Computed values

When Sr7Mn4O15 in P21/c is calculated with r2SCAN+U, the magnetic moment per atom is 0.00 μB per atom. When MgGaAsTe in Pca21 is calculated with r2SCAN+rVV10, the magnetic moment per atom is 0.00 μB per atom. We ran r²SCAN on Fe3As in Cmcm and found that its magnetic moment per atom is 2.00 μB per atom. We ran GGA-PBEsol on CaMg2Hg6 in P-3m1 and found that its magnetic moment per atom is 0.00 μB per atom. When Y5ZnSe4 in I4/m is calculated with r²SCAN, the magnetic moment per atom is 0.00 μB per atom. We ran r²SCAN on CsPt9AgGeAs2 in Amm2 and found that its magnetic moment per atom is 0.00 μB per atom. When Ta3V3C in I41/amd is calculated with r²SCAN, the magnetic moment per atom is 0.00 μB per atom. We ran r2SCAN+rVV10 on Ga4As2S3 in Cmc21 and found that its magnetic moment per atom is 0.00 μB per atom. When MgMn(CO3)2 in R-3 is calculated with r2SCAN+U, the magnetic moment per atom is 0.00 μB per atom. When Ni2Cr2Ti2O9 in P-3c1 is calculated with r2SCAN+U, the magnetic moment per atom is 0.00 μB per atom. We ran r²SCAN on Ga2S3 in Cmc21 and found that its magnetic moment per atom is 0.00 μB per atom. We ran r²SCAN on Li3MgSbO5 in P-1 and found that its magnetic moment per atom is 0.00 μB per atom. We ran r2SCAN+U on CuBe4CoO6 in P-3m1 and found that its magnetic moment per atom is 0.00 μB per atom. When Ni(ClO3)2 in P21/c is calculated with r2SCAN+U, the magnetic moment per atom is 0.00 μB per atom. When Na3Ba2N in P-3m1 is calculated with r²SCAN, the magnetic moment per atom is 0.00 μB per atom. When BaGeTeO6 in P312 is calculated with r²SCAN, the magnetic moment per atom is 0.00 μB per atom. When MgCdTeSe in R3m is calculated with r2SCAN+rVV10, the magnetic moment per atom is 0.00 μB per atom. We ran r2SCAN+rVV10 on AlSbSiB3N3Te in P3 and found that its magnetic moment per atom is 0.00 μB per atom. When BiP in C2/m is calculated with r²SCAN, the magnetic moment per atom is 0.00 μB per atom. We ran r²SCAN on Zn2Pt2SnO8 in Pnnm and found that its magnetic moment per atom is 0.00 μB per atom. We ran r²SCAN on ZnHf2Zr3Ta2O16 in P1 and found that its magnetic moment per atom is 0.00 μB per atom. We ran r²SCAN on PbSbTe3 in Cm and found that its magnetic moment per atom is 0.00 μB per atom. When Ti7Ge2N10 in P-3m1 is calculated with r²SCAN, the magnetic moment per atom is 0.00 μB per atom. We ran r²SCAN on Ba2Sc2O5 in P4/mmm and found that its magnetic moment per atom is 0.00 μB per atom. We ran r2SCAN+U on Cu2GaRhO4 in P-3m1 and found that its magnetic moment per atom is 0.00 μB per atom. We ran r2SCAN+rVV10 on AuIn5Te8 in P-42m and found that its magnetic moment per atom is 0.00 μB per atom. When In5F12 in Im-3 is calculated with r2SCAN+rVV10, the magnetic moment per atom is 0.00 μB per atom. When Ca2Cu9Zn8 in R-3m is calculated with r²SCAN, the magnetic moment per atom is 0.00 μB per atom. We ran r²SCAN on Sr3MnV2O8 in Pmc21 (remark: the magnetic order is undecided) and found that its magnetic moment per atom is 0.32 μB per atom. We ran HSE06+D3 on BaCdZnSb2 in Pnma and found that its magnetic moment per atom is 0.00 μB per atom. We ran r²SCAN on Gd3ZnO in Pm-3m and found that its magnetic moment per atom is 0.00 μB per atom. We ran r²SCAN on AgAlGe2As4 in I-4 and found that its magnetic moment per atom is 0.00 μB per atom.